Calculations on polar orthorhombic (Pca21) Hf0.5Zr0.5O2 with Gd on 12.5% of the cation sites, Ti on 6.25% of the cation sites and compensating vacancies on 3.12% of the O sites (stress-free, one quasi-random Hf13Zr13Gd4Ti2O62 cell, uniform polarization reversal with oxygen crossing the cation planes, through Pbcm) with r²SCAN+rVV10 (remark: not checked against measurements; the polar phase is strongly distorted) yield a transition-state energy for polarization switching, relative to the initial polar state of 142.8 meV per formula unit, an energy difference between the reversed and initial states at fixed dopant positions of 45.1 meV per formula unit and a ½ΔP on switching, c-axis component of 69.9 μC cm⁻².

With DFT (r2SCAN), we obtain for Ga-doped wurtzite Al0.67Sc0.33N with Ga on 8.33% of cation sites (fully relaxed, one Al28Sc16Ga4N48 SQS, uniform switching through the layered hexagonal (P6_3/mmc) structure) (remark: not checked against measurements) a transition-state energy for polarization switching, relative to the initial polar state of 107.6 meV per formula unit and an energy difference between the reversed and initial states at fixed dopant positions of 2.0 meV per formula unit.

Calculations on lanthanum-doped Hf0.5Zr0.5O2 in the polar Pca2_1 phase, La on 6.25% of cation sites with compensating V_O on 1.56% of O sites (all stresses relaxed to zero, one SQS model Hf15Zr15La2O63, homogeneous (not domain-wall) switching with polar and spacer layers swapped) with DFT-LDA (remark: not checked against measurements) yield a transition-state energy for polarization switching, relative to the initial polar state of 46.5 meV per formula unit, an energy difference between the reversed and initial states at fixed dopant positions of 29.5 meV per formula unit and a ½ΔP on switching, c-axis component of 49.1 μC cm⁻².

With HSE06 on r²SCAN+rVV10 geometries, we obtain for polar orthorhombic (Pca21) ZrO2 with La on 3.12% of the cation sites, Y on 3.12% of the cation sites and compensating vacancies on 1.56% of the O sites (stress-free, one quasi-random Zr30LaYO63 cell, uniform polarization reversal through the tetragonal structure) (remark: not checked against measurements) a transition-state energy for polarization switching, relative to the initial polar state of 33.5 meV per formula unit.

With DFT (r2SCAN), we obtain for wurtzite AlN with Sc on 25% of the cation sites ((0001) film at +2% biaxial strain, one quasi-random Al36Sc12N48 cell, lowest unconstrained path found for polarization reversal in 48 formula units) (remark: not checked against measurements) a transition-state energy for polarization switching, relative to the initial polar state of 63.3 meV per formula unit.

Calculations on polar orthorhombic (Pca21) ZrO2 with Ti on 6.25% of the cation sites ((001) film at -3% biaxial strain, one quasi-random Zr30Ti2O64 cell, uniform polarization reversal with oxygen crossing the cation planes, through Pbcm) with DFT-LDA (remark: not checked against measurements) yield a transition-state energy for polarization switching, relative to the initial polar state of 81.9 meV per formula unit, an energy difference between the reversed and initial states at fixed dopant positions of 0.2 meV per formula unit and a ½ΔP on switching, c-axis component of 64.8 μC cm⁻².

With DFT (r2SCAN), we obtain for Pca21-phase HfO2 doped with 12.5% Gd and 6.25% Ti (cation-site basis) and containing 3.12% compensating O vacancies (O-site basis) (all stresses relaxed to zero, one SQS model Hf26Gd4Ti2O62, homogeneous (not domain-wall) switching with polar and spacer layers swapped) (remark: not checked against measurements; the polar phase is strongly distorted) a transition-state energy for polarization switching, relative to the initial polar state of 54.9 meV per formula unit, an energy difference between the reversed and initial states at fixed dopant positions of 49.7 meV per formula unit and a ½ΔP on switching, c-axis component of 37.3 μC cm⁻².

Calculations on polar orthorhombic (Pca21) ZrO2 with Y on 3.12% of the cation sites and Nb on 3.12% of the cation sites (zero pressure, single Zr30YNbO64 SQS realization, uniform (no nucleation or domain walls) switching through the tetragonal phase) with DFT (r2SCAN) (remark: not checked against measurements) yield a transition-state energy for polarization switching, relative to the initial polar state of 35.4 meV per formula unit, an energy difference between the reversed and initial states at fixed dopant positions of -1.9 meV per formula unit and a ½ΔP on switching, c-axis component of 51.2 μC cm⁻².

Calculations on polar orthorhombic (Pca21) HfO2 with Lu on 12.5% of the cation sites and Ta on 12.5% of the cation sites (zero stress, single Hf24Lu4Ta4O64 SQS, homogeneous polarization switching via Pbcm, O ions crossing the cation planes) with DFT (PBEsol) (remark: not checked against measurements) yield a transition-state energy for polarization switching, relative to the initial polar state of 158.7 meV per formula unit, an energy difference between the reversed and initial states at fixed dopant positions of 0.0 meV per formula unit and a ½ΔP on switching, c-axis component of 67.5 μC cm⁻².

Calculations on Er-doped wurtzite GaN with Er on 33.3% of cation sites (fully relaxed, one Ga32Er16N48 SQS, uniform switching through the layered hexagonal (P6_3/mmc) structure) with DFT (r2SCAN) (remark: not checked against measurements) yield a transition-state energy for polarization switching, relative to the initial polar state of 258.0 meV per formula unit, an energy difference between the reversed and initial states at fixed dopant positions of 1.3 meV per formula unit and a ½ΔP on switching, c-axis component of 108.4 μC cm⁻².

Calculations on Ca and Zr co-doped wurtzite GaN (25% and 25% of cation sites, respectively) (zero stress, one Ga24Ca12Zr12N48 SQS supercell, best unconstrained minimum-energy path found for switching 48 f.u.) with HSE06 on r²SCAN+rVV10 geometries (remark: not checked against measurements) yield a transition-state energy for polarization switching, relative to the initial polar state of 40.0 meV per formula unit.

Calculations on Pca21-phase HfO2 doped with 6.25% La and 6.25% Al (cation-site basis) and containing 3.12% compensating O vacancies (O-site basis) (zero stress, one Hf28La2Al2O62 SQS supercell, best unconstrained minimum-energy path found for switching 32 f.u.) with HSE06 on r²SCAN+rVV10 geometries (remark: not checked against measurements; the polar phase is strongly distorted; the path passes a structure below both polar states) yield a transition-state energy for polarization switching, relative to the initial polar state of 12.0 meV per formula unit.

Calculations on cerium-doped Hf0.5Zr0.5O2 in the polar Pca2_1 phase, Ce on 6.25% of cation sites (film orientation (111), biaxial strain -3%, one Hf15Zr15Ce2O64 SQS, switching path: uniform, polar ↔ spacer layer swap) with DFT-LDA (remark: not checked against measurements) yield a transition-state energy for polarization switching, relative to the initial polar state of 17.0 meV per formula unit, an energy difference between the reversed and initial states at fixed dopant positions of -1.6 meV per formula unit and a ½ΔP on switching, c-axis component of 56.5 μC cm⁻².

With DFT (PBEsol), we obtain for Zr-doped Pca21 HfO2, 50% of cation sites, with (100)-layered dopants occupying adjacent cation planes in sequence (stress-free Hf16Zr16O64 supercell, lowest-barrier unconstrained polarization reversal pathway found in 32 f.u.) (remark: not checked against measurements) a transition-state energy for polarization switching, relative to the initial polar state of 55.2 meV per formula unit.

Calculations on zinc-doped Hf0.5Zr0.5O2 in the polar Pca2_1 phase, Zn on 3.12% of cation sites with compensating V_O on 1.56% of O sites (zero pressure, single Zr16Hf15ZnO63 SQS realization, uniform (no nucleation or domain walls) switching through the tetragonal phase) with r²SCAN+rVV10 (remark: not checked against measurements) yield a transition-state energy for polarization switching, relative to the initial polar state of 46.7 meV per formula unit, an energy difference between the reversed and initial states at fixed dopant positions of 10.2 meV per formula unit and a ½ΔP on switching, c-axis component of 49.3 μC cm⁻².

Calculations on Pca21-phase HfO2 doped with 12.5% Al and 6.25% Ti (cation-site basis) and containing 3.12% compensating O vacancies (O-site basis) (all stresses relaxed to zero, one SQS model Hf26Al4Ti2O62, homogeneous (not domain-wall) switching with polar and spacer layers swapped) with DFT (PBEsol) (remark: not checked against measurements; the polar phase is strongly distorted; the band's highest image may be no saddle) yield a transition-state energy for polarization switching, relative to the initial polar state of 38.6 meV per formula unit.

With HSE06 on r²SCAN+rVV10 geometries, we obtain for Nb- and N-doped o-HfO2 (Pca2₁), Nb on 3.12% of cation sites and N on 1.56% of anion sites (zero pressure, single Hf31NbO63N SQS realization, uniform (no nucleation or domain walls) switching through the tetragonal phase) (remark: not checked against measurements) a transition-state energy for polarization switching, relative to the initial polar state of 76.5 meV per formula unit.

Calculations on samarium-doped HfO2 in the polar Pca2_1 phase, Sm on 6.25% of cation sites with compensating V_O on 1.56% of O sites (all stresses relaxed to zero, one SQS model Hf30Sm2O63, homogeneous (not domain-wall) switching with polar and spacer layers swapped) with r²SCAN+rVV10 (remark: not checked against measurements; another path to the same state is lower) yield a transition-state energy for polarization switching, relative to the initial polar state of 90.5 meV per formula unit.

Calculations on cobalt-doped Hf0.5Zr0.5O2 in the polar Pca2_1 phase, Co on 6.25% of cation sites with compensating V_O on 3.12% of O sites (zero pressure, single Hf15Zr15Co2O62 SQS realization, uniform (no nucleation or domain walls) switching through the tetragonal phase) with DFT (r2SCAN) (remark: not checked against measurements; the tetragonal structure is distorted) yield a transition-state energy for polarization switching, relative to the initial polar state of 35.5 meV per formula unit, an energy difference between the reversed and initial states at fixed dopant positions of 4.5 meV per formula unit and a ½ΔP on switching, c-axis component of 44.4 μC cm⁻².

With DFT (PBEsol), we obtain for wurtzite GaN with 25% Sc on the cation sublattice, the Sc atoms filling neighboring basal planes in turn (stress-free Ga36Sc12N48 supercell, lowest-barrier unconstrained polarization reversal pathway found in 48 f.u.) (remark: not checked against measurements) a transition-state energy for polarization switching, relative to the initial polar state of 79.3 meV per formula unit.

Calculations on polar orthorhombic (Pca21) ZrO2 with Gd on 12.5% of the cation sites and Ta on 12.5% of the cation sites (stress-free, one quasi-random Zr24Gd4Ta4O64 cell, uniform polarization reversal with the polar and spacer layers swapping roles) with HSE06 on r²SCAN+rVV10 geometries (remark: not checked against measurements) yield a transition-state energy for polarization switching, relative to the initial polar state of 22.1 meV per formula unit.

Calculations on polar orthorhombic (Pca21) HfO2 with Mg on 3.12% of the cation sites and compensating vacancies on 1.56% of the O sites ((111) film at +2% biaxial strain, one quasi-random Hf31MgO63 cell, uniform polarization reversal through the tetragonal structure) with DFT (r2SCAN) (remark: not checked against measurements; the tetragonal structure is distorted) yield a transition-state energy for polarization switching, relative to the initial polar state of 48.9 meV per formula unit, an energy difference between the reversed and initial states at fixed dopant positions of 6.8 meV per formula unit and a ½ΔP on switching, c-axis component of 42.7 μC cm⁻².

With r²SCAN+rVV10, we obtain for polar orthorhombic (Pca21) Hf0.5Zr0.5O2 with La on 6.25% of the cation sites and compensating vacancies on 1.56% of the O sites ((111) film at +2% biaxial strain, one quasi-random Hf15Zr15La2O63 cell, uniform polarization reversal with the polar and spacer layers swapping roles) (remark: not checked against measurements) a transition-state energy for polarization switching, relative to the initial polar state of 30.1 meV per formula unit, an energy difference between the reversed and initial states at fixed dopant positions of 16.3 meV per formula unit, a ½ΔP on switching, c-axis component of 39.1 μC cm⁻² and a spontaneous polarization along the film normal of 22.2 μC cm⁻².

Calculations on antimony-doped Hf0.5Zr0.5O2 in the polar Pca2_1 phase, Sb on 12.5% of cation sites with compensating V_O on 3.12% of O sites (zero stress, single Hf14Zr14Sb4O62 SQS, homogeneous polarization switching via Pbcm, O ions crossing the cation planes) with HSE06 on r²SCAN+rVV10 geometries (remark: not checked against measurements) yield a transition-state energy for polarization switching, relative to the initial polar state of 199.8 meV per formula unit.

Calculations on Pca21-phase HfO2 doped with 12.5% Gd and 6.25% Ge (cation-site basis) and containing 3.12% compensating O vacancies (O-site basis) (zero stress, single Hf26Gd4Ge2O62 SQS, homogeneous polarization switching via Pbcm, O ions crossing the cation planes) with DFT (PBEsol) (remark: not checked against measurements; includes an atom's hop to another site) yield a transition-state energy for polarization switching, relative to the initial polar state of 172.1 meV per formula unit, an energy difference between the reversed and initial states at fixed dopant positions of 10.9 meV per formula unit and a ½ΔP on switching, c-axis component of 74.0 μC cm⁻².

With HSE06 on r²SCAN+rVV10 geometries, we obtain for polar orthorhombic (Pca21) ZrO2 with Y on 6.25% of the cation sites and Nb on 6.25% of the cation sites (-2% biaxially strained (001) film, disorder represented by a single Zr28Y2Nb2O64 SQS, concerted polarization flip via Pbcm as the oxygens pass between cations from one side of their plane to the other) (remark: not checked against measurements) a transition-state energy for polarization switching, relative to the initial polar state of 138.8 meV per formula unit.

Calculations on tin-doped HfO2 in the polar Pca2_1 phase, Sn on 3.12% of cation sites (zero stress, one Hf31SnO64 SQS supercell, best unconstrained minimum-energy path found for switching 32 f.u.) with HSE06 on r²SCAN+rVV10 geometries (remark: not checked against measurements) yield a transition-state energy for polarization switching, relative to the initial polar state of 71.2 meV per formula unit.

Calculations on Ca and Ta co-doped wurtzite AlN (25% and 12.5% of cation sites, respectively) (zero stress, one Al30Ca12Ta6N48 SQS supercell, best unconstrained minimum-energy path found for switching 48 f.u.) with r²SCAN+rVV10 (remark: not checked against measurements) yield a transition-state energy for polarization switching, relative to the initial polar state of 52.3 meV per formula unit.

With HSE06 on r²SCAN+rVV10 geometries, we obtain for scandium-doped Hf0.5Zr0.5O2 in the polar Pca2_1 phase, Sc on 6.25% of cation sites with compensating V_O on 1.56% of O sites (-3% biaxially strained (111) film, disorder represented by a single Hf15Zr15Sc2O63 SQS, concerted polarization flip via Pbcm as the oxygens pass between cations from one side of their plane to the other) (remark: not checked against measurements) a transition-state energy for polarization switching, relative to the initial polar state of 155.7 meV per formula unit.

With DFT (PBEsol), we obtain for La-doped wurtzite Al0.67Sc0.33N with La on 8.33% of cation sites ((0001) film, -3% biaxial strain, one Al28Sc16La4N48 SQS, lowest-barrier unconstrained switching path found, 48 f.u.) (remark: not checked against measurements) a transition-state energy for polarization switching, relative to the initial polar state of 53.2 meV per formula unit.

With r²SCAN+rVV10, we obtain for tellurium-doped HfO2 in the polar Pca2_1 phase, Te on 12.5% of cation sites (zero stress, one Hf28Te4O64 SQS supercell, best unconstrained minimum-energy path found for switching 32 f.u.) (remark: not checked against measurements) a transition-state energy for polarization switching, relative to the initial polar state of 62.7 meV per formula unit.

Calculations on barium-doped HfO2 in the polar Pca2_1 phase, Ba on 3.12% of cation sites with compensating V_O on 1.56% of O sites (film orientation (111), biaxial strain +2%, one Hf31BaO63 SQS, switching path: uniform, polar ↔ spacer layer swap) with r²SCAN+rVV10 (remark: not checked against measurements) yield a transition-state energy for polarization switching, relative to the initial polar state of 67.5 meV per formula unit, an energy difference between the reversed and initial states at fixed dopant positions of 18.6 meV per formula unit, a ½ΔP on switching, c-axis component of 45.0 μC cm⁻² and a spontaneous polarization along the film normal of 25.6 μC cm⁻².